## RbTe3 (C2/m, No. 12)
GGA-PBEsol results
mean distance from the Rb site to its 9 nearest neighbours: 3.833 Å